{"formula": "AlBN2", "sg": "P3m1", "case": "(11-20) surface, 5.7 Å film", "xc": "GGA-PBE", "specific surface energy [J m-2]": 0.02}
{"formula": "rhombohedral ordered AlP0.5As0.5", "sg": "R3m", "case": "(11-20) face, 9.9 Å film", "xc": "GGA-PBE", "remark": "doubtful: it includes the strain energy of another functional's geometry", "specific surface energy [J m-2]": 0.79}
{"formula": "marcasite iron ditelluride", "case": "(010) face, 9.4 Å film", "xc": "RPBE", "remark": "doubtful: it includes the strain energy of another functional's geometry", "specific surface energy [J m-2]": 0.65}
{"formula": "rock-salt ZrN", "sg": "Fm-3m", "case": "(110) surface, 11.3 Å film", "xc": "GGA-PBEsol", "specific surface energy [J m-2]": 2.89}
{"formula": "Ag2Cu3Al5", "sg": "C2/m", "case": "(010) surface, 6.2 Å film", "xc": "PET-OMat-S (machine-learned potential)", "specific surface energy [J m-2]": 1.04}
{"formula": "alpha-strontium disilicide", "case": "(001) face, 8.1 Å film", "xc": "GGA-PBEsol", "specific surface energy [J m-2]": 0.97}
{"formula": "tetragonal ordered Hf0.5Zr0.5O2", "sg": "I41/a", "case": "(110) face, 3.6 Å film", "xc": "GGA-PBEsol", "specific surface energy [J m-2]": 0.99}
{"formula": "orthorhombic Ti2CSi", "sg": "Pmn21", "case": "(100) face, 8.9 Å film", "xc": "PET-OMat-S (machine-learned potential)", "specific surface energy [J m-2]": 1.88}
{"formula": "orthorhombic RuIrO4", "sg": "Cmmm", "case": "(010) face, 6.3 Å film", "xc": "DFT-LDA", "remark": "doubtful: it includes the strain energy of another functional's geometry", "specific surface energy [J m-2]": 1.84}
{"formula": "monoclinic HfO2", "sg": "P21/c", "case": "(001) surface, 7.9 Å film", "xc": "GGA-PBEsol", "remark": "doubtful: it includes the strain energy of another functional's geometry", "specific surface energy [J m-2]": 1.52}
{"formula": "trigonal TaSi2C2Sn", "sg": "P3m1", "case": "(11-20) face, 9.3 Å film", "xc": "r2SCAN meta-GGA", "specific surface energy [J m-2]": 1.57}
{"formula": "monoclinic Ga6P3Sb2As", "sg": "C2", "case": "(100) face, 18.4 Å film", "xc": "GGA-PBE", "specific surface energy [J m-2]": 0.49}
{"formula": "orthorhombic RhCuF8", "sg": "Imm2", "case": "(100) face, 9.3 Å film", "xc": "DFT-LDA", "remark": "doubtful", "specific surface energy [J m-2]": 1.04}
{"formula": "W3Mo2", "sg": "Fmmm", "case": "(010) surface, 8.9 Å film", "xc": "EAM (force field)", "specific surface energy [J m-2]": 2.41}
{"formula": "orthorhombic PtSn4", "sg": "Ccce", "case": "(110) face, 5.6 Å film", "xc": "r2SCAN meta-GGA", "remark": "doubtful: it includes the strain energy of another functional's geometry", "specific surface energy [J m-2]": 0.53}
{"formula": "tetragonal Hf2TiN3", "sg": "I4/mmm", "case": "(110) face, 6.7 Å film", "xc": "GGA-PBE", "specific surface energy [J m-2]": 1.41}
{"formula": "trigonal AuYS2", "sg": "P3m1", "case": "(11-20) face, 8.8 Å film", "xc": "GGA-PBE", "remark": "doubtful: the cells may differ in a second way, such as a distortion that only some of them made, so their differences needn't come from the stated change", "specific surface energy [J m-2]": 0.16}
{"formula": "mohite (dicopper tin trisulfide)", "case": "(010) face, 5.7 Å film", "xc": "SCAN", "remark": "doubtful: it includes the strain energy of another functional's geometry", "specific surface energy [J m-2]": 0.50}
{"formula": "L12 HfRh3", "case": "(111) face, 11.2 Å film", "xc": "r2SCAN+D3(BJ)", "specific surface energy [J m-2]": 2.78}
{"formula": "rock salt lanthanum arsenide", "case": "(001) face, 9.3 Å film", "xc": "GGA-PBEsol", "remark": "doubtful: it includes the strain energy of another functional's geometry", "specific surface energy [J m-2]": 0.66}
{"formula": "orthorhombic CoNiSi2", "sg": "Pmn21", "case": "(100) face, 7.9 Å film", "xc": "PET-OMat-S (machine-learned potential)", "specific surface energy [J m-2]": 1.91}
{"formula": "rhombohedral ordered In0.6Ga0.4P0.8As0.2", "sg": "R3m", "case": "(11-20) face, 8.2 Å film", "xc": "SevenNet-l3i5 (machine-learned potential)", "specific surface energy [J m-2]": 0.56}
{"formula": "scrutinyite-type tin dioxide", "case": "(100) face, 9.5 Å film", "xc": "GGA-PBEsol", "specific surface energy [J m-2]": 1.72}
{"formula": "HgZnSeTe", "sg": "P3m1", "case": "(11-20) surface, 6.5 Å film", "xc": "r2SCAN meta-GGA", "specific surface energy [J m-2]": 0.22}